compound, symmetry, functional, result
NaS2, I-42d, r2SCAN, square root of the per-axis mean-square displacement (MSD) of Na at 0 K 0.081 Å; square root of the per-axis mean-square displacement (MSD) of S at 0 K 0.064 Å
Cu6CrO8, Pm-3, r2SCAN+U, square root of the per-axis mean-square displacement (MSD) of Cu at 0 K 0.039 Å; square root of the per-axis mean-square displacement (MSD) of Cr at 0 K 0.039 Å; square root of the per-axis mean-square displacement (MSD) of O at 0 K 0.054 Å
Ba4Ta2WO12, R3m, r2SCAN, square root of the per-axis mean-square displacement (MSD) of Ba at 0 K 0.036 Å; square root of the per-axis mean-square displacement (MSD) of Ta at 0 K 0.027 Å; square root of the per-axis mean-square displacement (MSD) of W at 0 K 0.028 Å; square root of the per-axis mean-square displacement (MSD) of O at 0 K 0.059 Å
CdBeTe2, I-42d, r2SCAN+rVV10, square root of the per-axis mean-square displacement (MSD) of Cd at 0 K 0.046 Å; square root of the per-axis mean-square displacement (MSD) of Be at 0 K 0.072 Å; square root of the per-axis mean-square displacement (MSD) of Te at 0 K 0.039 Å
SrCaW2O8, I-4m2, r2SCAN, square root of the per-axis mean-square displacement (MSD) of Sr at 0 K 0.040 Å; square root of the per-axis mean-square displacement (MSD) of Ca at 0 K 0.052 Å; square root of the per-axis mean-square displacement (MSD) of W at 0 K 0.032 Å; square root of the per-axis mean-square displacement (MSD) of O at 0 K 0.068 Å
Li8N2Se, I4_1md, r2SCAN, square root of the per-axis mean-square displacement (MSD) of Li at 0 K 0.089 Å; square root of the per-axis mean-square displacement (MSD) of N at 0 K 0.060 Å; square root of the per-axis mean-square displacement (MSD) of Se at 0 K 0.049 Å
Eu2HoTaO6, P21/c, r2SCAN, square root of the per-axis mean-square displacement (MSD) of Eu at 0 K 0.036 Å; square root of the per-axis mean-square displacement (MSD) of Ho at 0 K 0.029 Å; square root of the per-axis mean-square displacement (MSD) of Ta at 0 K 0.027 Å; square root of the per-axis mean-square displacement (MSD) of O at 0 K 0.059 Å
AgRh2F12, P-1, r2SCAN+rVV10, square root of the per-axis mean-square displacement (MSD) of Ag at 0 K 0.043 Å; square root of the per-axis mean-square displacement (MSD) of Rh at 0 K 0.041 Å; square root of the per-axis mean-square displacement (MSD) of F at 0 K 0.071 Å